1. Ca/AlP(110) metal-semiconductor junction: r²SCAN with HSE06 band edges (remark: this method failed a lab check: a barrier's change between two contacts on one III–V crystal; this method failed a lab check: a barrier's change between two nitrides or other such compounds on Si or Ge) n-SBH 0.47 eV, p-SBH 1.79 eV
2. Mo2C(111) (Pbcn)/Sr3SiO(010) (Pnma): r²SCAN+rVV10 with HSE06 band edges (remark: this method failed a lab check: a barrier's change between two metals on one substrate) n-SBH 0.63 eV, p-SBH 0.05 eV
3. NiSi2(111) contact to ML Sb2Te3: r²SCAN+rVV10 with HSE06 band edges (remark: this method failed a lab check: a barrier's change between two contacts, against spectra) n-SBH -0.158 eV, p-SBH 0.892 eV
4. a-P0.8La0.2O2.3/GaN interface: r²SCAN with hybrid band edges (remark: a learned potential made the glass) VBM of GaN relative to P0.8La0.2O2.3 1.315 eV
5. SrCaGe(001) (Pnma) covered by AgScSe2(10-12) (P-3m1): r²SCAN+rVV10 with HSE06 band edges VBM of AgScSe2 relative to SrCaGe -1.09 eV, CBM of AgScSe2 relative to SrCaGe -0.59 eV
6. crystalline Ru3Zr on an a-ZrO2 substrate: r2SCAN (remark: a learned potential made the glass) workfunction of the detached gate metal 3.888 eV, ideal work of separation with unrelaxed surfaces 3.233 J/m2
7. P63/mmc Na3P(10-10) on F-43m BP(110): r²SCAN+rVV10 W_sep 0.79 J/m2, shortest interatomic distance across the interface 2.16 Å, interface dipole barrier -2.58 eV
8. CdS(10-10) (P6_3mc) covered by InGaO3(10-10) (P6_3/mmc): r²SCAN+rVV10 with HSE06 band edges VBM of InGaO3 relative to CdS -1.06 eV, CBM of InGaO3 relative to CdS 0.05 eV
9. HgBi2S4 (2L): r²SCAN+rVV10 work of separation W_sep 0.565 J/m2, interlayer sliding stiffness 18.6 GPa/nm, gap between the layers' outermost nuclei 1.976 Å
10. Sb in place of Si at the interface of C54-TiSi2(010) on Si(001), 0.67×10¹⁴ per cm²: r2SCAN (remark: the contact is strongly strained; the reference site may not be converged; an idealized interface; this method failed its lab check) ΔE_seg (bulk Si → interface) -0.85 eV, dopant segregation energy, C54 TiSi2 bulk to interface -0.46 eV
11. TaC(100) contact to ML Bi2Se3: r²SCAN+rVV10 (remark: the sheet didn't stay whole) work of separation without relaxation 0.777 J/m2, interfacial separation d_int 2.861 Å, contact work function 3.632 eV, vacuum level shift on adding the 2D layer 0.896 eV
12. Cu2As/Ge(001) metal-semiconductor junction: r2SCAN interfacial energy γ 0.05 J/m2
13. Pt(100) contact to ML α-In2Se3 (octahedral In down): r²SCAN+rVV10 with HSE06 band edges (remark: the sheet didn't stay whole; this method failed a lab check: a barrier's change between two contacts, against spectra) n-SBH 0.239 eV, p-SBH 1.299 eV
14. niobium in platinum at 400 K: r2SCAN grain boundary segregation free energy -0.101 eV, strongest segregation energy -0.204 eV, misfit volume ΔV 1.523 Å³
15. CuS2(100) (Pa-3) covered by ThSe(100) (Fm-3m): r²SCAN+rVV10 W_sep 2.26 J/m2, shortest interatomic distance across the interface 2.55 Å, V_CPD -2.44 eV
16. interfacial phosphorus impurity on silicon lattice sites, TiN(001) on Si(001), sheet concentration of 1.35×10¹⁴ atoms/cm²: r2SCAN (remark: the reference site may not be converged; an idealized interface; this method failed its lab check) ΔE_seg (bulk Si → interface) -1.46 eV
17. Pt substituting for Ti at the TiN(001)/InP(001) interface, sheet concentration of 0.72×10¹⁴ atoms/cm²: r2SCAN (remark: the contact is strongly strained; an idealized interface; this method failed its lab check on Si and Ge) energy of segregation to the interface from within TiN -4.25 eV
18. TiAl/3C-SiC(001) metal-semiconductor junction: r²SCAN with HSE06 band edges (remark: this method failed its lab check) n-SBH 0.44 eV, p-SBH 1.78 eV
19. MgSiAs2(001) (I-42d) covered by ZnSnP2(100) (I-42d), coincidence cell 3: r²SCAN+rVV10 with HSE06 band edges (remark: not checked against measurements) VBM of ZnSnP2 relative to MgSiAs2 0.09 eV, CBM of ZnSnP2 relative to MgSiAs2 0.05 eV
20. Co2Si(001) (Pnma)/GaBO3(10-14) (R-3c): r²SCAN+rVV10 with HSE06 band edges (remark: this method failed a lab check: a barrier's change between two metals on one substrate) n-SBH 2.12 eV, p-SBH 4.18 eV
21. NiAl/β-Ga2O3(001) metal-semiconductor junction: r2SCAN interfacial energy γ -1.26 J/m2
22. WGe2/Si(111) metal-semiconductor junction: r²SCAN with HSE06 band edges n-SBH 0.68 eV, p-SBH 0.44 eV
23. amorphous ErYO3 on GaN: r2SCAN (remark: a learned potential made the glass) volumetric mass density of the gate dielectric 6.784 g/cm³, insulator's high-frequency relative permittivity ε∞ 3.763
24. a-ZnO0.73N0.18/4H-SiC interface: r²SCAN with hybrid band edges (remark: a learned potential made the glass; this method failed a lab check: barrier for electrons) CBM of ZnO0.73N0.18 relative to 4H-SiC -2.315 eV
25. Fm-3m HoTe(100) on P-6m2 WC(10-10): r²SCAN+rVV10 W_sep 2.67 J/m2, shortest interatomic distance across the interface 2.30 Å, V_CPD -2.15 eV
26. P63/m AcBr3(10-10) on Cmce FeSi2(010): r²SCAN+rVV10 W_sep 0.37 J/m2, shortest interatomic distance across the interface 2.59 Å, interface dipole barrier 0.02 eV
27. Ni2In/GaP(001) metal-semiconductor junction: r²SCAN with HSE06 band edges (remark: this method failed its lab check) n-SBH 1.12 eV, p-SBH 1.11 eV
28. SrSb2O6(10-12) (P-31m) covered by K(100) (Im-3m): r²SCAN+rVV10 shortest interatomic distance across the interface 2.49 Å, interface dipole barrier -1.76 eV
29. a-Be0.9Si0.1O1.1/4H-SiC interface: r²SCAN with hybrid band edges (remark: a learned potential made the glass) VBM of 4H-SiC relative to Be0.9Si0.1O1.1 3.059 eV
30. Sn/CdZnTe2(001) metal-semiconductor junction: r2SCAN interfacial energy γ 0.40 J/m2
31. Zr3In on an a-ZrO2 substrate: r2SCAN (remark: a learned potential made the glass) workfunction of the detached gate metal 3.505 eV, ideal work of separation with unrelaxed surfaces 3.570 J/m2
32. interface between Ir(111) and Sr-terminated SrMoO3(001) (cubic perovskite type): r²SCAN+rVV10 equilibrium interface separation deq 2.93 Å